{"compound": "α-cristobalite SiO2(101) slab terminated by 2.4 Me3SiO and 2.4 OH groups per nm² of surface", "system": "C atom (in a molecule with no bond to the surface; bonded to 3 H and C; C-C 1.53 Å) of intact adsorbed 2,2,6,6-tetramethyl-3,5-heptanedione (enol), adsorbate coverage of 0.61 per nm²", "method": "r²SCAN ΔSCF on r²SCAN+rVV10 geometries", "remark": "not checked against measurements; one of several forms of this termination", "core-level C 1s binding-energy shift (relative to C bonded to 3 H and C in gaseous Hthd, a mean over 3 such atoms) [eV]": -0.85, "initial-state part of the C 1s shift (relative to C bonded to 3 H and C in gaseous Hthd, a mean over 3 such atoms) [eV]": -0.05, "final-state (screening) part of the C 1s shift (relative to C bonded to 3 H and C in gaseous Hthd, a mean over 3 such atoms) [eV]": -0.80}